{"formula": "bare InP(110)", "case": "etch step CH3Cl(g) → CH3 (on 1 P) + Cl (on 1 In) (CH3Cl breaking its C-Cl bond), 1.47 nm² cell", "xc": "rev-vdW-DF2//r²SCAN+rVV10", "remark": "not checked against measurements", "activation energy from the adsorbed state [eV]": 0.54, "relative energy of the transition state, with the separated reactants as zero [eV]": 0.05, "reverse barrier [eV]": 1.69}
{"formula": "B/Gd co-substituted wurtzite AlN with cation-site fractions of 12.5% B and 12.5% Gd", "case": "stress-free, one quasi-random Al36B6Gd6N48 cell, lowest unconstrained path found for polarization reversal in 48 formula units", "xc": "DFT (PBEsol)", "remark": "not checked against measurements", "switching barrier Eb [meV per formula unit]": 39.8}
{"formula": "reaction Ru(MeCp)2* → Ru(MeCp)* + (MeCp)* on Ru(0001) precovered with 7.5 O per nm²", "case": "1.59 nm² cell", "xc": "rev-vdW-DF2", "remark": "this method missed its lab check on clean surfaces' barriers; the clean surface was searched harder than the layer; DFT didn't follow the whole path; the clean surface's value is doubtful", "change in apparent activation energy relative to the clean surface, both measured from the gas phase [eV]": 0.61}
{"formula": "H3O⁺-promoted hydrolysis of the Ge–O bond of the SiGe oxide model cluster Ge(OH)3-OSiH3 in water", "case": "6 further explicit waters, etchant at 1 mol/L, associative path", "xc": "ωB97M-V/SMD//B3LYP-D4", "remark": "this method missed its lab check; probably too high, as the hydronium must stay beside the bond", "Gibbs free energy of the reactant complex relative to the separated reactants at 25 °C [kJ mol⁻¹]": 21.0, "activation free energy from the separated reactants to the first transition state (Ge–O bond formation) at 25 °C [kJ mol⁻¹]": 37.7, "relative free energy ΔG of the adduct IM1 at 25 °C (separated reactants taken as zero) [kJ mol⁻¹]": 37.7, "second-intermediate free energy referenced to the free reactants (adduct, 25 °C) [kJ mol⁻¹]": 40.5, "G(TS3) − G(separated reactants) at 25 °C for Ge–O bond breaking with 2 H transfers [kJ mol⁻¹]": 47.2, "G_rel of the product complex (25 °C, reference: infinitely separated reactants) [kJ mol⁻¹]": 26.8}
{"formula": "Al(CH3)2Cl* → Al(CH3)2* + Cl* on Al/Ni-terminated NiAl(110) with 7.5 preadsorbed CH3 per nm²", "case": "0.94 nm² cell", "xc": "rev-vdW-DF2", "remark": "the layer has a lower arrangement that the search missed; the barrier may be far too high, as the path may not begin at the reactant's lowest pose; the layer rearranges into a higher form than its reference, and a lower one may exist", "stretched Al-Cl bond length in the TS geometry (bond breaking) [angstrom]": 3.03, "transition-state imaginary-mode wavenumber with immobile slab atoms, sign dropped [cm^-1]": 42, "transition-state net Bader charge of the adsorbate [e]": -0.21, "ZPE difference between transition state and initial state [eV]": 0.03}
{"formula": "aqueous H2O2–HF oxidation of the Ge–H bond of GeH2(GeH3)–H as a molecular model of germanium", "case": "3 further explicit waters, etchant at 1 mol/L, its parts already together, one-step oxidation", "xc": "LC-ωPBE-D3(BJ)/SMD//B3LYP-D4", "remark": "this method missed its lab check", "Gibbs free energy of the reactant complex relative to the separated reactants at 25 °C [kJ mol⁻¹]": 19.5, "ΔGTS relative to separated reactants, Ge-O formation, H-O formation, Ge-H scission, O-O scission and H transfer, 25 °C [kJ mol⁻¹]": 170.9, "G_rel of the product complex (25 °C, reference: infinitely separated reactants) [kJ mol⁻¹]": -345.5}
{"formula": "HfO2(-111) (monoclinic, clean surface)", "case": "recoil ejection of Hf from the surface, kick 25° from the outward normal at a random open azimuth to the Hf atom, which has 6 Hf-O bonds to the surface and lies 0.91 Å below the highest atom, 1.31 nm² cell at 0 K", "xc": "r²SCAN+rVV10 on r²SCAN geometries", "remark": "not checked against measurements", "energy cost of removing a neutral hafnium atom with all atomic positions fixed [eV]": 24.94}
{"formula": "O vacancy near the interface of amorphous Al2O3 on cubic bixbyite In2O3(001)", "case": "0.1 Å into the bixbyite In2O3 from interface 2, at a site bonded to 1 Al + 2 In", "xc": "HSE06 hybrid DFT", "remark": "one site in one model; one charge is only metastable; this method missed its lab check; includes rebonding", "vertical level above valence band of bixbyite In2O3 (charge +1 to +2) [eV]": 1.85, "lattice relaxation energy following the vertical +1 → +2 transition [eV]": 1.20, "mass-weighted displacement ΔQ between charge states +2 and +1 [amu^½ Å]": 4.9}
{"formula": "non-crystalline In–Ga–Zn oxide with [In]:[Ga]:[Zn] = 10:1:1", "case": "O atom (bonded to 3 In and 1 Zn at 1.98 to 2.25 Å), defect-free, quenched sample 5", "xc": "HSE06 on r²SCAN geometries", "remark": "such values missed their lab check; a learned potential made the glass", "C_Q(¹⁷O) [MHz]": -2.77}
{"formula": "hydroxylated wurtzite ZnO(0001), with 5.6 bridging OH per nm²", "case": "surface Zn atom (bonded to 3 O, and to O of the adsorbate; 1.4 Å below the adsorbate-free surface's top heavy atom; one of 2 alike) beside the adsorbed product of the step OH* + HCOOH → O2CH* + H2O, coverage 0.92 per nm²", "xc": "r²SCAN on r²SCAN+rVV10 geometries", "remark": "the slab has an unscreened polarization field; the product may have lower forms", "ground-state Bader charge of Zn [e]": 1.29, "Zn Bader charge (core-hole state, incl. hole charge) [e]": 1.89, "difference between the highest and lowest initial-state Zn 2p3/2 shifts of like atoms [eV]": 0.27}
{"formula": "the reaction WCl5* → WCl4* + Cl* on Si-terminated tetragonal WSi2(112) precovered with 18.5 W per nm²", "case": "1.24 nm² cell", "xc": "r²SCAN+rVV10//rev-vdW-DF2", "remark": "the same calculation in rev-vdW-DF2 missed its lab check on clean surfaces' barriers; the layer is metastable; the saddle is mainly another motion than the bond's breaking; further bonds break past the saddle", "apparent activation energy relative to the gas-phase reactant [eV]": -8.79, "change in apparent activation energy relative to the clean surface, both measured from the gas phase [eV]": -5.66}
{"formula": "Mn impurity at the coincidence interface of (111)-oriented Cu and (110)-oriented Mo", "case": "one solute atom per 1.11 nm², matched at 10:8 surface cells, rotated by 5.3°, Mo strained by 0.3% and -1.7%", "xc": "r2SCAN meta-GGA", "remark": "this method missed its lab check; an idealized interface, with no sites tried inside the Mo; the conductor would break within itself first", "Rice-Wang embrittlement energy per solute atom, signed negative for embrittlers and positive for cohesion enhancers, solute ending up on the Mo fracture surface [eV]": 0.28, "ΔW_sep per unit area, solute staying with the Mo slab on separation [J m⁻²]": 0.04}
{"formula": "dissociation of adsorbed CH3C(CH2)OH into adsorbed CH3C(CH2)O and H on Pt(111)", "xc": "optB88-vdW//rev-vdW-DF2", "remark": "not checked against measurements", "reaction energy at infinite separation of the adsorbed species [eV]": 0.16}
{"formula": "amorphous MgSiO3 network", "case": "reaction Si-O + H2 → Si-H + H-O of one molecule with one Si-O bond, at one 1.65 Å bond picked for a low transition state, with the attacked Si bonded to 4 O, and the leaving O to 1 Si and 2 Mg at angles of 93° and 113° to the bond", "xc": "r²SCAN on r²SCAN+rVV10 geometries", "remark": "not checked against measurements; a learned potential made the glass; the search is unsure in glasses with a metal", "energy of the pre-reaction complex relative to the gas-phase molecule and the bare glass [eV]": 0.21}
{"formula": "(2×1)-reconstructed Si(100) surface with each dimer atom capped by a single H", "case": "etch step (*Si)2SiBr2 → the surface without it + SiBr2(g) (SiBr2 leaving; once the site has reacted with 1 HBr), 1.18 nm² cell", "xc": "HSE06-D3(BJ)//r²SCAN+rVV10 with a ωB97M-V cluster correction", "remark": "r2SCAN+rVV10 missed its lab check on desorption", "reaction energy to separated products [eV]": 3.57}
{"formula": "decomposition of chemisorbed or physisorbed CH3C to surface-bound CH2C and H on Si/Ti-terminated Ti5Si3(0001)", "xc": "optB88-vdW//rev-vdW-DF2", "remark": "not checked against measurements; the program warned about an electronic state; an adsorbed atom has sunk below the surface", "reaction energy at infinite separation of the adsorbed species [eV]": -0.83}
{"formula": "O_i near the a-HfO2/a-In2O3 interface", "case": "1.1 Å into the amorphous In2O3 from interface 2, bonded to 2 In + 1 O at charge +2, bonded to 1 Hf + 3 In at charge -2", "xc": "HSE06 hybrid DFT", "remark": "one site in one model; the glass itself may hold the carrier; includes a wider rearrangement of the stack; the defect moves or rebonds away from this site; not converged with the cell's size; its depth differs with its charge; this method missed its lab check", "E(+2/0) − EV, with EV of amorphous In2O3 [eV]": 1.54, "depth of the (+2/0) defect level below the conduction band edge of amorphous In2O3 [eV]": 0.50, "E(+2/0) − EV, with EV of amorphous HfO2 [eV]": 1.56, "depth of the (+2/0) defect level below the conduction band edge of amorphous HfO2 [eV]": 4.00}
{"formula": "bare (010)-oriented β-Ga2O3 surface", "case": "C atom (bonded to H and 2 C; one of 5 alike) of intact adsorbed aniline, coverage 0.73 per nm²", "xc": "HSE06 ΔSCF on r²SCAN+rVV10 geometries", "remark": "not checked against measurements; the surface is metastable, as it has a lower form", "core-level C 1s binding-energy shift relative to C bonded to H and 2 C in gaseous aniline, a mean over 5 such atoms [eV]": 1.11}
{"formula": "clean Y2O3(111), bixbyite (D5_3) structure", "case": "reaction Y* + 3 CH3OH(g) → Y vacancy holding 3 H + Y(OCH3)3(g) at a top Y atom (originally bonded to 5 O), 1.94 nm² cell", "xc": "ωB97M-V//r²SCAN+rVV10", "remark": "r2SCAN+rVV10 missed its lab check on which materials etch", "energy change of the overall reaction per etched atom [eV]": 1.59}
{"formula": "Sb2Te3", "case": "struck Te lattice atom, tetradymite structure, bonded to 6 Sb, 140-atom cell at 0 K, at r2SCAN+rVV10's lattice, kicked about 3° off the line of one of its bonds, towards that neighbour, 3° from pointing at a bonded neighbour, 132° from the c axis, on a line that passes 0.2 Å from the Sb atom 3.2 Å ahead, one trajectory after a recoil of 9.09 eV", "xc": "r²SCAN molecular dynamics", "final N_int + N_off-site + N_antisite": 1, "number of same-species replacements": 0.00, "final displacement of the primary knock-on atom [angstrom]": 0.1}
{"formula": "antiferrodistortive TiSrO3", "case": "Pd_Ti center, net spin 1 μB at charge -1 and 2 μB at charge -2", "xc": "DD-r²SCAN + one-dimensional multiphonon theory with HSE06 coupling", "remark": "depends on the cell's size; may include a distortion of the host itself; from an extrapolated curve; other routes probably dominate; such values missed their lab check badly, and real capture can be far faster", "σp (direct multiphonon, 300 K, q = -2) [cm²]": 2.8e-19}
{"formula": "In vacancy near the interface of pseudomorphic In0.5Ga0.5As on InP(001)", "case": "0.8 Å into the InP from interface 1, at a site bonded to 2 As + 2 P", "xc": "HISS", "remark": "one site in one model; the defect moves or rebonds away from this site; not converged with the cell's size; a broken-symmetry spin state; the same calculation in HSE06 missed its lab check", "effective Hubbard correlation energy U of the defect at charge 0 [eV]": -0.47}
{"formula": "diffusion of the pair of substitutional Al and a vacancy on Ta sites along the (11-21) twin boundary in WC-type TaN", "xc": "RPBE", "remark": "not checked against measurements", "ΔEm ([1-100]) [eV]": 2.84, "ΔEm ([11-2-6]) [eV]": 2.84}
{"formula": "Os/Al(111) (single adatom)", "xc": "transition-state theory on RPBE", "remark": "the same calculation in r2SCAN+rVV10 missed its lab check on barriers; it's partly embedded in the top layer; the prefactor is assumed, and may be tenfold off", "hopping rate per path in the easiest direction at 25 °C [s⁻¹]": 14000, "hopping rate per path in the easiest direction at 100 °C [s⁻¹]": 950000, "hopping rate per path in the easiest direction at 250 °C [s⁻¹]": 1.3e+08, "hopping rate per path in the easiest direction at 400 °C [s⁻¹]": 2.1e+09}
{"formula": "clean (111)-oriented copper surface", "case": "one impact of a neutral 5 eV O atom, incident along the normal, on a line that passes 0.71 Å from Cu at the top and 1.90 Å from Cu at the top, slab at 0 K, depths below the host's highest atom, negative above it", "xc": "r²SCAN molecular dynamics", "remark": "one trajectory, not a mean", "r(projectile–nearest atom) at t = 40.4 fs [angstrom]": 1.73, "r(projectile–nearest atom) at t = 47.9 fs [angstrom]": 2.00, "r(projectile–nearest atom) at t = 89.8 fs [angstrom]": 2.01, "r(projectile–nearest atom) at t = 133.6 fs [angstrom]": 1.88, "r(projectile–nearest atom) at t = 184.5 fs [angstrom]": 1.63, "r(projectile–nearest atom) at t = 271 fs [angstrom]": 2.00}
{"formula": "beta-Si3N4", "case": "Nb_Si center, charge 0, spin 1/2, about Cs symmetry, nucleus: Si with 4 N at 1.71 to 1.76 Å, 3.0 Å from the atom with the most spin, mean of 2 alike", "xc": "DD-PBE0 on HSE06 geometries", "local spin population from Voronoi analysis [electrons]": 0.018}
{"formula": "α-In2Se3-type In2Te3 bilayer with AbBcA BaCcB stacking and the fourfold-coordinated cations of both layers away from the interface", "case": "sites lettered from the bottom, anions in capitals", "xc": "rev-vdW-DF2 with spin-orbit coupling", "remark": "not checked against measurements; a layer's own planes slip at some shifts, so it may keep its form only by symmetry", "average electrostatic potential at the top-layer atoms relative to the bottom-layer atoms [mV]": 71.7}
{"formula": "gaseous Si(OH)3(OEt)", "case": "name: ethoxytrihydroxysilane", "xc": "G0W0@ωB97X-D3(BJ)//ωB97X-D3(BJ)", "vertical ionization energy from occupied level 1 (counted from the HOMO, degenerate levels as one) [eV]": 11.0, "vertical ionization energy from occupied level 2 (counted from the HOMO, degenerate levels as one) [eV]": 11.6, "vertical ionization energy from occupied level 3 (counted from the HOMO, degenerate levels as one) [eV]": 12.1, "vertical ionization energy from occupied level 4 (counted from the HOMO, degenerate levels as one) [eV]": 12.9, "vertical ionization energy from occupied level 5 (counted from the HOMO, degenerate levels as one) [eV]": 13.4, "vertical ionization energy from occupied level 6 (counted from the HOMO, degenerate levels as one) [eV]": 13.7}
{"formula": "O interstitial in amorphous InGaZnO4 (cooling rate 3 K/ps)", "xc": "HISS", "remark": "a learned potential made the glass; not checked against measurements; it may sooner change its charge at most sites; a lower hop is often missed", "standard deviation over sites of the lowest single-hop barrier (charge 0, the O-O bond passes to another pair of O) [eV]": 0.30}
{"formula": "protolytic elimination of HCl from Nb(NH2)3Cl2 + NH3 to form Nb(NH2)4Cl in the gas phase", "xc": "CCSD(T)//ωB97X-D3(BJ)", "remark": "the same calculation in ωB97M-V missed its lab check on transition metals' reaction enthalpies", "ΔH_rxn at 298 K [kJ mol⁻¹]": 62.1}
{"formula": "non-crystalline Ga-Zn oxide of metal composition Ga:Zn = 1:1", "case": "Zn atom (bonded to 4 O; 3.81 Å from the defect) at an O vacancy holding one H (charge +1; as H on metal; the missing O was bonded to 3 Ga; nearest metals Ga at 1.9 Å, Ga at 2.4 Å, Ga at 2.8 Å, Zn at 2.9 Å and Zn at 3.4 Å)", "xc": "HSE06 on r²SCAN geometries", "remark": "such values missed their lab check; a learned potential made the glass", "⁶⁷Zn NMR quadrupolar coupling parameter C_Q [MHz]": -31.2}
{"formula": "ordered GeSe0.75S0.25", "sg": "P-1", "case": "Mn_i center, an ordered alloy", "xc": "r²SCAN+rVV10 with HSE06 band edges", "remark": "a lower state may be missing; a further charge may be stable", "most positive thermodynamically stable charge state [e]": 2, "minimum stable charge state [e]": 0.00}